Calculated properties

At the PBEsol level, orthorhombic GaAl₂AsSb₂ in #44 shows a calculated bandgap of 0.49 eV.